Compound, System, Theory, Remark, ¹⁷O quadrupole coupling constant (C_Q) [MHz]
InGaZnO4 in the amorphous phase, "O atom (bonded to 1 In, 1 Ga and 1 Zn; 2.84 Å from the defect) at an O vacancy (charge 0; the missing O was bonded to 1 In, 2 Ga and 1 Zn; nearest metals Ga at 1.5 Å, Ga at 1.7 Å, Zn at 2.2 Å, In at 2.4 Å and Ga at 3.5 Å)", LAK on r2SCAN geometries, such values missed their lab check; a learned potential made the glass, 5.13